DFT results

hafnium(IV) silicate (HfSiO$_4$) [I4$_1$/amd], point defect $\mathrm{V_{Hf}}$, charge +1, spin 1/2, about C1 symmetry, nucleus: O with 1 Si at 1.60 Å and 2 Hf at 2.14 to 2.29 Å, 2.76 Å from the atom with the most spin by HSE06 hybrid DFT (remark: the state is in doubt) → isotropic part of the ¹⁷O hyperfine tensor -1.70 MHz, oxygen-17 anisotropic hyperfine constant b, defined by A∥ = a + 2b -4.71 MHz, C$_Q$(¹⁷O) -2.88 MHz, quadrupole asymmetry parameter 0.81, net unpaired spin inside the atomic Voronoi polyhedron 0.024 electrons, atomic p spin population ρ$_p$ (PAW sphere) 0.022 electrons
cobalt disilicide (CoSi$_2$) [Fm-3m], free-standing (111) slab, 2.97 nm thick,, 29-atomic-layer slab with two Si-terminated surfaces, each cleaved 1.53 Å above the underlying Si layer by PBEsol on rescaled r2SCAN geometries → Fermi-level DOS per atom 0.376 states/(eV atom)
stack of two identically oriented SnS$_2$ monolayers in the AbC BcA arrangement, sites labeled bottom to top, uppercase for anions and lowercase for cations by r2SCAN+rVV10 (remark: not checked against measurements) → ΔE relative to AbC AbC stacking 7.21 meV per unit cell
a-InGaZnO (In:Ga:Zn = 10:1:1), In atom (bonded to 5 O; 3.51 Å from the defect) at interstitial H (charge -1; as H on metal; nearest metals In at 2.0 Å, In at 2.0 Å, In at 2.5 Å, In at 3.0 Å and Zn at 3.1 Å) by LAK on r2SCAN geometries (remark: such values missed their lab check, which had only other elements; a learned potential made the glass; usually not the lowest form at this charge) → ¹¹⁵In NQCC (C_Q) 79 MHz
MoO$_2$Cl$_2$ on AlN(0001) where each top Al atom carries either NH$_2$ (three in four) or NH$_3$ (one in four), intact molecule, surface coverage 1.00 nm^-2 by ωB97M-V//r2SCAN+rVV10 (remark: not checked against measurements; the slab has an unscreened polarization field) → electronic adsorption energy ΔE$_{ads}$, exothermic negative -0.60 eV
gas-phase dissociative ionization e⁻ + PhNHMe → C6H6N (SMILES [NH]c1ccccc1) + CH3⁺ + 2 e⁻, parent molecule: N-methylaniline by PBE0-D3(BJ)//ωB97X-D3(BJ) → 0 K thermochemical threshold energy 13.04 eV
WI$_2$_ads → WI_ads + I_ads on silicon-terminated tetragonal WSi$_2$(112) by harmonic transition-state theory on optB88-vdW//rev-vdW-DF2 (remark: the same calculation in rev-vdW-DF2 missed its lab check on barriers) → log₁₀ of the forward rate constant k$_f$ (s⁻¹) at 200 °C 10.0, log₁₀ of the forward rate constant k$_f$ (s⁻¹) at 300 °C 10.4, log₁₀ of the forward rate constant k$_f$ (s⁻¹) at 400 °C 10.7, log10 of the backward rate constant in site⁻¹ s⁻¹ at 300 °C and unit coverages 9.3
β-Si3N4(0001) with 6.0 F and 6.0 NH per nm², C atom (in C4H10AlO; bonded to 3 H and C; one of 2 alike) of reacted AlMe2(OiPr) (split into C4H10AlFO (with F from the slab, on F) and CH3 (on Si)), surface coverage 0.67 nm⁻² by r2SCAN ΔSCF on r2SCAN+rVV10 geometries (remark: its lab check passed, but had no case like this; other products may be lower) → binding energy E$_b$ of the carbon 1s level with respect to the vacuum level of the surface without adsorbates (calibrated to one measured line) 289.46 eV
gas-phase dissociative ionization e⁻ + CF3CH=CHF → CF3⁺ + CHF=CH + 2 e⁻, parent molecule: (E)-1,3,3,3-tetrafluoropropene by B2GP-PLYP-D3(BJ)//ωB97X-D3(BJ) (remark: this method's mean absolute error is over its lab check's limit) → 0 K thermochemical threshold energy 13.77 eV
a-InGaZnO (In:Ga:Zn = 3:1:2), Zn atom (bonded to 4 O at 1.97 to 2.05 Å), defect-free, melt-quenched sample 2 by r2SCAN with semicore states (remark: such values missed their lab check; a learned potential made the glass) → ⁶⁷Zn quadrupolar coupling constant C_Q 17.2 MHz
amorphous InGaZnO$_4$ (a-InGaZnO$_4$), O atom (bonded to 1 In and 2 Zn; to 1 In and 3 Zn without the defect; 3.24 Å from the defect) at an O vacancy (charge +2; the missing O was bonded to 2 Ga and 1 Zn; nearest metals Zn at 1.6 Å, Ga at 2.3 Å, Ga at 2.3 Å, Ga at 2.6 Å and Ga at 3.2 Å) by HSE06 on r2SCAN geometries (remark: such values missed their lab check; a learned potential made the glass) → ¹⁷O quadrupole coupling constant (C_Q) 4.74 MHz
a-TiO$_2$ slab with 4.1 surface OH per nm², reaction O-H* + MoO2Cl2 → O-MoOCl2(OH)*, 1.46 nm² surface unit cell by rev-vdW-DF2//r2SCAN+rVV10 (remark: not checked against measurements; one patch of a glass that a learned potential made) → ΔE$_{rxn}$ (separated reactants → adsorbed products) -0.94 eV
tetragonal rutile tin(IV) oxide, $\mathrm{V_{Sn}}$–$\mathrm{F_{O}}$, global-minimum configuration found for each charge state by HSE06 hybrid DFT (remark: the supercell may bias an open shell's anisotropy; not checked against measurements) → formation enthalpy change ΔH$_f$ of the defect (q = -2, E$_F$ = E$_{VBM}$) at -1.5% hydrostatic volumetric strain 139 meV, formation enthalpy change ΔH$_f$ of the defect (q = -2, E$_F$ = E$_{VBM}$) at +1.5% hydrostatic volumetric strain -168 meV, change in defect formation energy at -2% biaxial strain in the (001) plane for charge state -2, with the Fermi level at the VBM 319 meV, change in defect formation energy at +2% biaxial strain in the (001) plane for charge state -2, with the Fermi level at the VBM -436 meV, change in defect formation energy at -1% strain under uniaxial stress along [100] for charge state -2, most favorable orientation, Fermi level at the VBM 30 meV, change in defect formation energy at +1% strain under uniaxial stress along [100] for charge state -2, most favorable orientation, Fermi level at the VBM -49 meV
a free-standing (101) film of 8 cation layers cut from polar orthorhombic (Pca21) ZrO2, polar axis c, with 2 H2O taken up on each face per 37 Å² cell by LDA on r2SCAN+rVV10 geometries (remark: not checked against measurements; it may have no barrier to the lower form; sensitive to the arrangement of H; only metastable) → difference in vacuum energy level, positively poled face minus negatively poled face -1.82 eV
Al(CH$_3$)* dissociation into Al* and CH$_3$* on Mo(110) by harmonic transition-state theory on optB88-vdW//rev-vdW-DF2 (remark: the same calculation in rev-vdW-DF2 missed its lab check on barriers; the saddle is mainly another motion than the bond's breaking) → log₁₀ of the forward rate constant k$_f$ (s⁻¹) at 200 °C 3.9, log₁₀ of the forward rate constant k$_f$ (s⁻¹) at 300 °C 5.2, log₁₀ of the forward rate constant k$_f$ (s⁻¹) at 400 °C 6.1, log10 of the backward rate constant in site⁻¹ s⁻¹ at 300 °C and unit coverages 6.4
TiH(CH3)Cl2 adsorbed on Al-terminated γ-TiAl(110) by rev-vdW-DF2 → shortest Ti_ads–Ti_surf distance 2.70 Å, nearest surface Al distance from adsorbate Ti 2.72 Å, nearest surface Al distance from adsorbate C 2.17 Å, nearest surface Al distance from adsorbate Cl 2.36 Å, nearest surface Al distance from adsorbate H 1.73 Å, Ti-C bond length of the adsorbed species 2.28 Å